Within revPBE, NiBa3Sb2O9 [P63mc, #186] (remark: in its own antiferromagnetic order) is found to have a net spin moment of 0.0 μB per atom.